Simulation summary

With r2SCAN+rVV10, we obtain for initially clean Al(111) after adsorption of 29.0 H atoms per nm² (surface area of 0.83 nm² per cell) (remark: a rebuilt layer, which a real surface needn't reach) an average Bader charge before modification on lifted surface Al bonded to 4 added H of 0.01 e, a mean Al–Al back-bond length before modification (intact bonds, lifted surface Al bonded to 4 added H) of 2.820 Å and a post-modification mean bond distance of intact back bonds to Al for lifted surface Al coordinated by 4 added H of 2.721 Å. Calculations on an O atom (neighbours Ga at 1.89 Å (which has 4 O), Zn at 1.99 Å (4 O), In at 2.07 Å (5 O), Zn at 2.29 Å (5 O)) in amorphous In-Ga-Zn-O (In:Ga:Zn = 1:1:2) (pristine structure from quench run 1) with DFT-r2SCAN (remark: not checked against measurements; a learned potential made the glass) yield an O 1s BE shift (initial state only) vs. mean O BE of the defect-free film of 0.17 eV. With ωB97M-V//ωB97X-D3(BJ), we obtain for the gas-phase dissociative ionization e⁻ + Al(NMe2)2 → Al(NMe2)⁺ + NMe2 + 2 e⁻ (remark: not checked against measurements; unsure, as CCSD(T) disagrees) a reaction threshold energy from thermochemistry at 0 K of 9.50 eV. With harmonic transition-state theory on rev-vdW-DF2, we obtain for the reaction Ti(N(CH3)2)3(Cp)* → Ti(cyclo[CCHCHCHCH])(N(CH3)2)3* + H* on Al-terminated γ-TiAl(110) (remark: this method missed its lab check on barriers) a log10 of the forward rate constant in s⁻¹ at 200 °C of 2.3, a log10 of the forward rate constant in s⁻¹ at 300 °C of 4.1, a log10 of the forward rate constant in s⁻¹ at 400 °C of 5.3, a log10 of the reverse rate constant in s⁻¹ at 300 °C, per site at unit coverages of -0.9 and a log10 γ at 300 °C, γ = reaction probability per gas-surface collision of -7.7. With rev-vdW-DF2, we obtain for the reaction SiF2N(CH3)2* → N(CH3)2* + SiF2* on Si-terminated MnP-type RhSi(011) (axes b < a < c) (remark: not checked against measurements) a reaction energy for separately adsorbed reactants and products of 0.43 eV. With transition-state theory on optB88-vdW//r2SCAN+rVV10 (no better than guessing on published processes), we obtain for the initial uptake of bis(cyclopentadienyl)ruthenium after the inhibitor (dimethylamino)trimethylsilane (100 Pa; a full layer wherever it stays) on Ru(0001) (bare) versus SiOCH, represented by methylated amorphous SiO2 with 2.8 Si–CH3 and 1.4 OH per nm² (under 10 Pa of precursor) (remark: r2SCAN+rVV10 missed its lab check on sticking probabilities; first steps on ideal surfaces, not a film's selectivity; one patch of a glass that a learned potential made; the slab may have a lower form; this approach missed its lab check on selectivity; uptake on Ru(0001) may be too high) a log10 of the ratio of the uptake rate on Ru(0001) to that on SiOCH at 150 °C of 22.4, a log10 of the ratio of the uptake rate on Ru(0001) to that on SiOCH at 250 °C of 17.2 and a log10 of the ratio of the uptake rate on Ru(0001) to that on SiOCH at 350 °C of 13.8. With ωB97M-V//ωB97X-D3(BJ), we obtain for the gas-phase dissociation HfF2Cl⁺ → HfFCl + F⁺ (remark: not checked against measurements) a reaction energy for dissociation at 0 K of 16.18 eV. Calculations on Co/Si-terminated CoSi2(110) with adsorbed SiF4 with rev-vdW-DF2 (remark: this method missed its lab check on binding energies) yield a Gibbs free energy change on adsorption (harmonic) at 200 °C and 10 Pa of 0.85 eV, a Gibbs free energy change on adsorption (harmonic) at 300 °C and 10 Pa of 1.06 eV and a Gibbs free energy change on adsorption (harmonic) at 400 °C and 10 Pa of 1.27 eV. Calculations on a F atom occupying an O lattice site in monoclinic hafnium(IV) oxide (P21/c, no. 14) (1×10²⁰ defects per cm³ of charge +1 on 3-coordinated O sites, excluding scattering by free carriers, axes a, b, c in order of increasing length) with r2SCAN + T-matrix and Boltzmann transport (remark: this method missed its lab check on dopants that give free carriers; the defect's scattering is probably a little low; the host's anharmonic force constants fit less well than usual) yield a lattice thermal conductivity κ_lat in the [100] direction at 300 K of 12.7 W m-1 K-1, a phonon thermal conductivity in the b direction at 300 K of 14.1 W m-1 K-1 and a lattice thermal conductivity κ_L along c* at 300 K of 10.8 W m-1 K-1. Calculations on Al(acac) adsorbed on Ru(10-11) (acac: acetylacetonate) with optB88-vdW//rev-vdW-DF2 (remark: the same calculation in rev-vdW-DF2 missed its lab check) yield a formation energy relative to Al(s), CH4(g), H2O(g) and H2(g) of 1.14 eV. With r2SCAN+rVV10, we obtain for the reaction Si-O + H2O → Si-OH + H-O of one molecule with one Si-O bond in SiO2 (amorphous, densified) (for one 1.64 Å Si–O bond selected for low product energy, attacked Si coordinated by 4 O, leaving O by 2 Si, Si–O–Si angle 123°) (remark: barely checked against measurements; the glass is a bond-switching model; probably about 0.2 eV too low, to judge by coupled cluster on molecules) an E_TS (vs. free gas + empty glass) of 0.84 eV and an activation energy E_a from the lowest-energy pre-reaction state at the bond of 0.93 eV. Calculations on gaseous MoCpH2 (name: (cyclopentadienyl)dihydridomolybdenum) with ωB97X-D3(BJ) yield a vibrational zero-point energy of 2.601 eV.